Calculated properties

low-density amorphous InGaZnO₄ (5.24 g/cm³), O atom (bonded to 2 Ga and 2 Zn; 3.28 Å from the defect) at an O vacancy (charge 0; the missing O was bonded to 1 Ga and 3 Zn; nearest metals Ga at 1.6 Å, Zn at 1.7 Å, Zn at 2.5 Å, Zn at 2.6 Å and Zn at 3.7 Å)
functional: HSE06 on r²SCAN geometries
remark: such values missed their lab check; a learned potential made the glass
quadrupole coupling C_Q of ¹⁷O: 3.15 MHz

carbon-bridged OSG (SiCOH) with bridging CH₂:O = 1:3 (model Si₃₂C₁₆O₄₈H₃₂), one HF molecule
functional: PBE0-D3(BJ) on r²SCAN+rVV10 geometries
remark: not checked against measurements; the glass is a bond-switching model
barrier to permeation (highest point of the easiest path through the glass, relative to the free gas, median over 5 cells): -0.06 eV
barrier to diffusion (highest point of the easiest path through the glass, relative to the lowest site, median over 5 cells): 0.46 eV

decomposition of adsorbed CHC(O)CHCCHC to adsorbed CCHCCHCO and adsorbed CH on the Ru(0001) surface
functional: RPBE//rev-vdW-DF2
remark: not checked against measurements
reaction energy (each species adsorbed separately): -0.80 eV

amorphous Ga2O3, reaction Ga-O + H2O → Ga-OH + H-O of one molecule with one Ga-O bond, at one 1.84 Å bond picked as typical, with the attacked Ga bonded to 4 O, and the leaving O to 3 Ga at angles of 114° and 114° to the bond, at the transition state
functional: r²SCAN+rVV10
remark: a learned potential made the glass; other bonds change too; the attacked bond doesn't fully break
imaginary wavenumber with the rest of the glass held still: 811 cm-1
distance from the attacked Ga to the leaving O: 1.88 Å
distance from the attacked Ga to the molecule's O: 2.01 Å
distance from the molecule's O to the transferred H: 1.14 Å
distance from the leaving O to the transferred H: 1.35 Å